Simulation summary

Task: estimate the transition-state theory on r2SCAN+rVV10 (no better than guessing on published processes) result for the initial uptake of SiCl4 with no inhibitor on Si(110), with one H on each top Si atom versus amorphous SiO2 with 4.1 OH per nm² (precursor at 10 Pa) (remark: this method missed its lab check on sticking probabilities; first steps on ideal surfaces, not a film's selectivity; one patch of a glass that a learned potential made; the limits are for a further step that takes 1 s or no time; the reference surface relaxed to a lower form; the slab has a lower form; this approach missed its lab check on selectivity).
Answer: lower limit of log10 of the uptake rate on H-terminated Si(110) over that on SiO2 (400 °C) -14.4, lower limit of log10 of the uptake rate on H-terminated Si(110) over that on SiO2 (500 °C) -12.4, lower limit of log10 of the uptake rate on H-terminated Si(110) over that on SiO2 (600 °C) -10.9, upper limit of log10 of the uptake rate on H-terminated Si(110) over that on SiO2 (400 °C) -8.1, upper limit of log10 of the uptake rate on H-terminated Si(110) over that on SiO2 (500 °C) -6.9 and upper limit of log10 of the uptake rate on H-terminated Si(110) over that on SiO2 (600 °C) -6.0